Calculated properties

BaBiHgKO6 [F-43m] was studied in r2SCAN, where its total magnetic moment per atom equals 0.00 Bohr magnetons per atom.
Within r2SCAN+rVV10, HgSe2Tl2 [Cmc21] is found to have a total magnetic moment per atom of 0.00 Bohr magnetons per atom.
Within r2SCAN+rVV10, half-Heusler NiSbTi is found to have a Drude plasma frequency for E ∥ a of 2.41 eV, an ω_p,b of 2.41 eV, a c-axis plasma frequency of 2.41 eV and a maximum directional plasma frequency ω_p,max of 2.41 eV.
CaTi2Ge2O9 [R-3c] was studied in PBEsol, where its shear modulus equals 58 GPa and its Young's modulus equals 152 GPa.